DFT results

trigonal Te in P3121, P substituting for Te, 1 in 27 by DFT-LDA (remark: doubtful: it includes the strain energy of another functional's geometry) -> substitutional energy 0.40 eV
Ba2 O6 Ru1 Zr1 in P4/mmm, Cs_Ba, 1 in 8 by PET-OMat-S (machine-learned potential) -> substitutional energy 3.55 eV
Hf1 O4 Si1 in F-43m, Ga_Si, 1 in 4 by DFT (PBE) -> substitutional energy 5.84 eV
ZrNb2CN2 in C2/m, Ti substituting for Zr, 1 in 5 by r2SCAN meta-GGA -> substitutional energy 0.09 eV